Computed values

Crystal	Case	Method	Remark	Result
HF-dosed m-ZrO<sub>2</sub>(-111), initially clean, at an uptake of 0.8 HF nm⁻²	reaction HF(g) → HF(surface, split or whole), A = 1.33 nm² per surface cell	RPBE//r2SCAN+rVV10	not checked against measurements	mean reaction energy (from zero up to this coverage) -1.34 eV
GaN(0001) with every outermost Ga singly capped (OH:H<sub>2</sub>O = 3:1), following OH → F ligand exchange at 1.0 nm⁻²	reaction OH(surface) + HF(g) → F(surface) + H2O(g), A = 1.05 nm² per surface cell	r2SCAN+rVV10	not checked against measurements; the polar slab has an unscreened field; the starting surface has a lower form	mean reaction energy (from zero up to this coverage) -0.37 eV
fluorine-terminated MgO(111) slab with 13.1 bridging F per nm², modified by substituting 2 F for each of 6.6 O atoms per nm²	reaction O(surface) + F2(g) → 2 F(surface) + 1/2 O2(g), A = 0.92 nm² per surface cell	HSE06//r2SCAN+rVV10	not checked against measurements; a rebuilt layer, which a real surface needn't reach	mean reaction energy (from zero up to this coverage) -4.87 eV
originally bare (0001) face of alpha-Al<sub>2</sub>O<sub>3</sub> after uptake of 7.3 HBr molecules per square nanometer	reaction HBr(g) → HBr(surface, split or whole), A = 1.37 nm² per surface cell	r2SCAN+rVV10	not checked against measurements; a rebuilt layer, which a real surface needn't reach	mean reaction energy (from zero up to this coverage) -1.54 eV; mean reaction energy (from 5.1 per nm² up to this coverage) -0.22 eV
initially bare Pd(110), after adsorbing 9.3 Cl per nm²	reaction HCl(g) → Cl(surface) + 1/2 H2(g), 0.86 nm² cell	r2SCAN+rVV10	this method missed its lab check; a rebuilt layer, which a real surface needn't reach; its electronic state is in doubt; r2SCAN+rVV10's magnetism here may be an artefact	mean reaction energy (from zero up to this coverage) -0.78 eV
Cu(110) + 11.2 N/nm² (adsorbed on the bare surface)	reaction N(g) → N(surface), A = 0.72 nm² per surface cell	RPBE//r2SCAN+rVV10	r2SCAN+rVV10 missed its lab check; a rebuilt layer, which a real surface needn't reach	mean reaction energy (from zero up to this coverage) -3.79 eV
OH-terminated a-InGaZnO<sub>4</sub> with 5.2 HF/nm² adsorbed (rearranged structure)	reaction HF(g) → HF(surface, split or whole), A = 1.16 nm² per surface cell	HSE06//r2SCAN+rVV10	not checked against measurements; a rebuilt layer, which a real surface needn't reach; one patch of a glass that a learned potential made	mean reaction energy (from zero up to this coverage) -1.06 eV; mean reaction energy (from 3.4 per nm² up to this coverage) -0.87 eV
initially bare bixbyite In2O3(111), after replacing 0.6 O per nm² by S	reaction O(surface) + 1/2 S2(g) → S(surface) + 1/2 O2(g), A = 1.78 nm² per surface cell	HSE06//r2SCAN+rVV10	not checked against measurements	mean reaction energy (from zero up to this coverage) 0.19 eV
Ni(111) + 9.6 S/nm² (adsorbed on the bare surface)	reaction S(g) → S(surface), A = 0.62 nm² per surface cell	rev-vdW-DF2//r2SCAN+rVV10	r2SCAN+rVV10 missed its lab check; a rebuilt layer, which a real surface needn't reach; its electronic state is in doubt	mean reaction energy (from zero up to this coverage) -4.71 eV
initially bare Mo(100), after adsorbing 30.3 F per nm²	reaction F(g) → F(surface), 0.79 nm² cell	rev-vdW-DF2//r2SCAN+rVV10	r2SCAN+rVV10 missed its lab check; a rebuilt layer, which a real surface needn't reach; its electronic state is in doubt; r2SCAN+rVV10's magnetism here may be an artefact	mean reaction energy (from zero up to this coverage) -4.65 eV
hydroxylated β-Ga<sub>2</sub>O<sub>3</sub>(010) (5.8 terminal and 5.8 bridging OH/nm²) after adsorption of 0.7 HF/nm²	reaction HF(g) → HF(surface, split or whole), A = 1.37 nm² per surface cell	rev-vdW-DF2//r2SCAN+rVV10	not checked against measurements	mean reaction energy (from zero up to this coverage) -1.28 eV
fluorinated wurtzite ZnO(0001), with 5.6 bridging F per nm², after replacing 1.8 O per nm² by 2 F each	reaction O(surface) + F2(g) → 2 F(surface) + 1/2 O2(g), 1.08 nm² cell	HSE06//r2SCAN+rVV10	not checked against measurements; a rebuilt layer, which a real surface needn't reach; the polar slab has an unscreened field	mean reaction energy (from zero up to this coverage) -4.81 eV
Pt(111) + 11.2 I/nm² (adsorbed on the bare surface)	reaction 1/2 I2(g) → I(surface), A = 0.80 nm² per surface cell	r2SCAN+rVV10	this method missed its lab check; a rebuilt layer, which a real surface needn't reach; r2SCAN+rVV10's magnetism here may be an artefact	mean reaction energy (from zero up to this coverage) -1.09 eV; mean reaction energy (from 7.5 per nm² up to this coverage) -0.42 eV
a-SiO<sub>2</sub> (free OH termination) + 0.7 HF(ads)/nm² in a rearranged geometry	reaction HF(g) → HF(surface, split or whole), A = 1.45 nm² per surface cell	rev-vdW-DF2//r2SCAN+rVV10	not checked against measurements; a rebuilt layer, which a real surface needn't reach; its edge-sharing tetrahedra may be unusually reactive; one patch of a glass that a learned potential made	mean reaction energy (from zero up to this coverage) -2.14 eV
Si(111), with one Cl on each top Si atom, after replacing 5.2 Cl per nm² by F	reaction Cl(surface) + 1/2 F2(g) → F(surface) + 1/2 Cl2(g), 1.15 nm² cell	RPBE//r2SCAN+rVV10	r2SCAN+rVV10 missed its lab check on metals	mean reaction energy (from zero up to this coverage) -2.09 eV
TiO<sub>2</sub>(101) (anatase, initially bare) after HBr adsorption to a surface coverage of 3.4 per square nanometer	reaction HBr(g) → HBr(surface, split or whole), A = 1.16 nm² per surface cell	r2SCAN+rVV10	not checked against measurements	mean reaction energy (from zero up to this coverage) -1.29 eV; mean reaction energy (from 2.6 per nm² up to this coverage) -1.34 eV
AlN(0001) with 75% of the surface Al atoms terminated by NH<sub>2</sub> and 25% by NH<sub>3</sub>, after adsorption of 6.0 HF/nm²	reaction HF(g) → HF(surface, split or whole), A = 1.00 nm² per surface cell	rev-vdW-DF2//r2SCAN+rVV10	not checked against measurements; the polar slab has an unscreened field	mean reaction energy (from zero up to this coverage) -1.75 eV; mean reaction energy (from 4.0 per nm² up to this coverage) -1.84 eV
amorphous HfO<sub>2</sub> with an initial OH density of 6.7 × 10¹⁴ cm⁻², after adsorbing 0.8 × 10¹⁴ HF cm⁻²	reaction HF(g) → HF(surface, split or whole), A = 1.20 nm² per surface cell	HSE06//r2SCAN+rVV10	not checked against measurements; a rebuilt layer, which a real surface needn't reach; one patch of a glass that a learned potential made	mean reaction energy (from zero up to this coverage) -1.42 eV
initially bare Au(100), after adsorbing 3.0 Br per nm²	reaction Br(g) → Br(surface), 1.34 nm² cell	rev-vdW-DF2//r2SCAN+rVV10	r2SCAN+rVV10 missed its lab check	mean reaction energy (from zero up to this coverage) -2.52 eV
Al(100) + 6.3 O/nm² (adsorbed on the bare surface)	reaction 1/2 O2(g) → O(surface), A = 1.27 nm² per surface cell	r2SCAN+rVV10	this method missed its lab check; a rebuilt layer, which a real surface needn't reach	mean reaction energy (from zero up to this coverage) -4.81 eV; mean reaction energy (from 3.1 per nm² up to this coverage) -4.96 eV
hydroxylated h-La<sub>2</sub>O<sub>3</sub>(0001) (rearranged, surface OH) after OH → F substitution at 5.0 nm⁻²	reaction OH(surface) + 1/2 F2(g) → F(surface) + 1/2 O2(g) + 1/2 H2(g), A = 1.20 nm² per surface cell	HSE06//r2SCAN+rVV10	not checked against measurements	mean reaction energy (from zero up to this coverage) -1.17 eV
initially bare Ru(0001), after adsorbing 1.3 Br per nm²	reaction HBr(g) → Br(surface) + 1/2 H2(g), 0.76 nm² cell	RPBE//r2SCAN+rVV10	r2SCAN+rVV10 missed its lab check	mean reaction energy (from zero up to this coverage) -1.46 eV
Br adsorbed on clean TiN(100), coverage 11.2 nm⁻²	reaction 1/2 Br2(g) → Br(surface), A = 0.71 nm² per surface cell	RPBE//r2SCAN+rVV10	not checked against measurements; a rebuilt layer, which a real surface needn't reach	mean reaction energy (from zero up to this coverage) -1.05 eV; mean reaction energy (from 8.4 per nm² up to this coverage) -0.84 eV
initially bare InP(110), after adsorbing 1.4 Cl per nm²	reaction HCl(g) → Cl(surface) + 1/2 H2(g), 1.47 nm² cell	HSE06//r2SCAN+rVV10	r2SCAN+rVV10 missed its lab check on metals	mean reaction energy (from zero up to this coverage) -0.51 eV